At the r2SCAN+rVV10 level, polar Pca2₁ Hf0.5Zr0.5O2 with cation-site fractions of 3.12% La and 3.12% Ta (stress-free, single Hf15Zr15LaTaO64 special quasirandom structure, collective polarization reversal through the nonpolar tetragonal intermediate) shows an average relative displacement of anions and cations on polarization reversal of 0.569 Å and an effective charge per anion over the polarization reversal path of -1.96 e.